Computed values

When V_O + H near the interface of o-HfO2(100) on amorphous SiO2 (0.7 Å from interface 1, on the orthorhombic HfO2 side) is calculated with TASK (remark: one site in one model; the passivant doesn't stay bonded at the defect; the defect moves or rebonds away from this site; its depth differs with its charge; the same calculation in HSE06 missed its lab check), the (+3/+1) charge transition level above the VBM of orthorhombic HfO2 is 3.35 eV.